First-principles data

NbCoRhPd [Pmmm] by r2SCAN meta-GGA -> main component V_zz of the EFG tensor at Nb 0.91 ×10²¹ V/m², Nb quadrupolar asymmetry parameter η_Q 0.26, Nb quadrupolar coupling constant C_Q (absolute value) 7.06 MHz, highest pure quadrupole resonance frequency of niobium 1.17 MHz, main component V_zz of the EFG tensor at Co 1.16 ×10²¹ V/m², Co quadrupolar asymmetry parameter η_Q 0.68
Au2I8U [P-1] by r²SCAN+rVV10 -> largest local spin moment inside an integration sphere 1.51 Bohr magnetons